Simulation summary

LaFe2Ge2 [I4/mmm]
functional: r2SCAN
volume: 18.3 Å³/atom